Calculated properties

At the r2SCAN-D4//ωB97X-D3(BJ) level, Al(C<sub>2</sub>H<sub>5</sub>)<sub>3</sub> + CH<sub>3</sub>CH<sub>2</sub>OH → Al(CH<sub>3</sub>CH<sub>2</sub>O)(C<sub>2</sub>H<sub>5</sub>)<sub>2</sub> + C<sub>2</sub>H<sub>6</sub> (gas-phase protonolysis) shows a Δ<sub>r</sub>H(298 K) of -158.2 kJ mol⁻¹.
At the PW6B95-D3(BJ)//ωB97X-D3(BJ) level, the gas-phase ligand exchange Ru(C2H5)Cp(CO)2 + GeH4 → RuHCp(CO)2 + GeH3CH2CH3 (remark: not checked against measurements) shows a Δ<sub>r</sub>H(298 K) of -48.1 kJ mol⁻¹.
According to r2SCAN-D4//ωB97X-D3(BJ), the ligand-exchange pathway from TaH<sub>3</sub>I<sub>2</sub> + AlH<sub>3</sub> to TaH<sub>4</sub>I + AlH<sub>2</sub>I in the gas phase (remark: not checked against measurements) has a Δ<sub>r</sub>H(298 K) of 42.9 kJ mol⁻¹.
According to CCSD(T)//ωB97X-D3(BJ), Sn(OH)Cl<sub>3</sub> + H<sub>2</sub>O → Sn(OH)<sub>2</sub>Cl<sub>2</sub> + HCl (gas-phase protonolysis) has a Δ<sub>r</sub>H(298 K) of 51.1 kJ mol⁻¹.
At the ωB97M-V//ωB97X-D3(BJ) (ωB97X-V for some structures) level, the gas-phase oxidative addition Ru(cymene) + CH3OH → RuH(cymene)(CH3O) (cymene: p-cymene) (remark: this method missed its lab check on transition metals' reaction enthalpies) shows a Δ<sub>r</sub>H(298 K) of -156.4 kJ mol⁻¹, a reaction Gibbs energy Δ<sub>r</sub>G at 100 °C and 1 bar of -87.3 kJ mol⁻¹, a reaction Gibbs energy Δ<sub>r</sub>G at 200 °C and 1 bar of -67.9 kJ mol⁻¹, a reaction Gibbs energy Δ<sub>r</sub>G at 300 °C and 1 bar of -48.6 kJ mol⁻¹ and a reaction Gibbs energy Δ<sub>r</sub>G at 400 °C and 1 bar of -29.4 kJ mol⁻¹.
According to PW6B95-D3(BJ)//ωB97X-D3(BJ), the silylation channel of the gas-phase InCl<sub>3</sub> + Si<sub>2</sub>Cl<sub>6</sub> reaction leading to In(SiCl<sub>3</sub>)Cl<sub>2</sub> + SiCl<sub>4</sub> (remark: not checked against measurements) has a Δ<sub>r</sub>H(298 K) of -22.5 kJ mol⁻¹.
According to PW6B95-D3(BJ)//ωB97X-D3(BJ), the ligand-exchange pathway from Sn(CH<sub>3</sub>)Cl<sub>3</sub> + Al(CH<sub>3</sub>)<sub>3</sub> to Sn(CH<sub>3</sub>)<sub>2</sub>Cl<sub>2</sub> + Al(CH<sub>3</sub>)<sub>2</sub>Cl in the gas phase (remark: not checked against measurements) has a Δ<sub>r</sub>H(298 K) of -82.0 kJ mol⁻¹.
According to PW6B95-D3(BJ)//ωB97X-D3(BJ), the ligand-exchange pathway from GaH<sub>2</sub>(CH<sub>3</sub>) + AlH<sub>3</sub> to GaH<sub>3</sub> + AlH<sub>2</sub>(CH<sub>3</sub>) in the gas phase (remark: not checked against measurements) has a Δ<sub>r</sub>H(298 K) of -11.5 kJ mol⁻¹.
According to ωB97M(2)//PBE0-D3(BJ), the gas-phase reaction CH3CH2N(CH3)CH3 → HN(CH3)2 + C2H4 (remark: not checked against measurements) has a Δ<sub>r</sub>H(298 K) of 91.0 kJ mol⁻¹.
At the PW6B95-D3(BJ)//ωB97X-D3(BJ) level, the gas-phase protolysis PtH(MeCp)(CH3)2 + H2 → PtH2(MeCp)(CH3) + CH4 (remark: the same calculation in ωB97M-V missed its lab check on transition metals' reaction enthalpies) shows a Δ<sub>r</sub>H(298 K) of -78.6 kJ mol⁻¹.
At the PW6B95-D3(BJ)//ωB97X-D3(BJ) level, the gas-phase abstraction Ru(CH2CHCH2)2(cod) + OH → Ru(cyclo[CH2CH2CHCHCH2CHCHCH])(CH2CHCH2)2 + H2O (cod: 1,5-cyclooctadiene) (remark: the same calculation in ωB97M-V missed its lab check on transition metals' reaction enthalpies) shows a Δ<sub>r</sub>H(298 K) of -93.5 kJ mol⁻¹.
At the PBE0-D3(BJ)//ωB97X-D3(BJ) level, the ligand-exchange pathway from ReCl<sub>5</sub> + SiH<sub>2</sub>I<sub>2</sub> to ReCl<sub>4</sub>I + SiH<sub>2</sub>ClI in the gas phase (remark: not checked against measurements; strong spin-orbit coupling is left out) shows a Δ<sub>r</sub>H(298 K) of -27.2 kJ mol⁻¹.
At the ωB97M-V//ωB97X-D3(BJ) level, the oxidative addition Ni(CO)<sub>3</sub>(g) + SiHCl<sub>3</sub>(g) → NiH(SiCl<sub>3</sub>)(CO)<sub>3</sub>(g) (remark: this method missed its lab check on transition metals' reaction enthalpies; the bond is only partly broken in the product) shows a Δ<sub>r</sub>H(298 K) of -29.2 kJ mol⁻¹, a reaction Gibbs energy Δ<sub>r</sub>G at 100 °C and 1 bar of 32.3 kJ mol⁻¹, a reaction Gibbs energy Δ<sub>r</sub>G at 200 °C and 1 bar of 49.8 kJ mol⁻¹, a reaction Gibbs energy Δ<sub>r</sub>G at 300 °C and 1 bar of 67.2 kJ mol⁻¹ and a reaction Gibbs energy Δ<sub>r</sub>G at 400 °C and 1 bar of 84.6 kJ mol⁻¹.
At the r2SCAN-D4//ωB97X-D3(BJ) level, the gas-phase abstraction SiH(N(CH3)2)3 + F → SiH(N(CH2)(CH3))(N(CH3)2)2 + HF shows a Δ<sub>r</sub>H(298 K) of -193.3 kJ mol⁻¹.
According to PBE0-D3(BJ)//ωB97X-D3(BJ), the gas-phase ligand exchange PtH(CH3)2Cp + AlH3 → PtH2(CH3)Cp + AlH2(CH3) (remark: not checked against measurements) has a Δ<sub>r</sub>H(298 K) of -66.3 kJ mol⁻¹.
At the CCSD(T)//ωB97X-D3(BJ) level, the gas-phase oxidative addition Ir(C2H4)Cp + CH4 → IrH(C2H4)(CH3)Cp (remark: the same calculation in ωB97M-V missed its lab check on transition metals' reaction enthalpies) shows a Δ<sub>r</sub>H(298 K) of -104.8 kJ mol⁻¹.
At the PW6B95-D3(BJ)//ωB97X-D3(BJ) level, the gas-phase ligand exchange Mo((CH3)3CN)2(N(CH3)2)2 + SiH2Cl2 → Mo((CH3)3CN)2(N(CH3)2)Cl + SiH2ClN(CH3)2 (remark: not checked against measurements) shows a Δ<sub>r</sub>H(298 K) of -57.9 kJ mol⁻¹.
According to PBE0-D3(BJ)//ωB97X-D3(BJ), the gas-phase ligand transfer Ti(N(CH<sub>3</sub>)<sub>2</sub>)4 + SiH(CH<sub>3</sub>)<sub>3</sub> -> TiH(N(CH<sub>3</sub>)<sub>2</sub>)3 + Si(CH<sub>3</sub>)<sub>3</sub>(N(CH<sub>3</sub>)<sub>2</sub>) (remark: not checked against measurements) has a Δ<sub>r</sub>H(298 K) of 43.6 kJ mol⁻¹.
At the r2SCAN-D4//ωB97X-D3(BJ) level, W(OH)₃Br₂ + H₂O → W(OH)₄Br + HBr (gas-phase protonolysis) (remark: the same calculation in ωB97M-V missed its lab check on transition metals' reaction enthalpies; strong spin-orbit coupling is left out) shows a Δ<sub>r</sub>H(298 K) of 14.4 kJ mol⁻¹.
According to CCSD(T)//ωB97X-D3(BJ), the gas-phase protolysis ScBr3 + H2O2 → Sc(OOH)Br2 + HBr (remark: the same calculation in ωB97M-V missed its lab check on transition metals' reaction enthalpies) has a Δ<sub>r</sub>H(298 K) of -19.8 kJ mol⁻¹.
At the PW6B95-D3(BJ)//ωB97X-D3(BJ) level, the gas-phase protolysis Pt(CH3)3Cp + PH3 → Pt(CH3)2(PH2)Cp + CH4 (remark: the same calculation in ωB97M-V missed its lab check on transition metals' reaction enthalpies) shows a Δ<sub>r</sub>H(298 K) of -91.6 kJ mol⁻¹.
At the PBE0-D3(BJ)//ωB97X-D3(BJ) level, the gas-phase abstraction W((CH3)3CN)2(N(CH3)2)2 + H → W(CH3C(CH2)(CH3)N)((CH3)3CN)(N(CH3)2)2 + H2 (remark: the same calculation in ωB97M-V missed its lab check on transition metals' reaction enthalpies) shows a Δ<sub>r</sub>H(298 K) of -0.3 kJ mol⁻¹.
According to PW6B95-D3(BJ)//ωB97X-D3(BJ), the gas-phase ligand exchange SnCl4 + BBr3 → SnBrCl3 + BBr2Cl (remark: not checked against measurements) has a Δ<sub>r</sub>H(298 K) of -26.3 kJ mol⁻¹.
According to PBE0-D3(BJ)//ωB97X-D3(BJ) (ωB97X-V for some structures), the gas-phase oxidative addition Ru(PhEt) + CH4 → RuH(PhEt)(CH3) (PhEt: ethylbenzene) (remark: the same calculation in ωB97M-V missed its lab check on transition metals' reaction enthalpies) has a Δ<sub>r</sub>H(298 K) of -77.3 kJ mol⁻¹.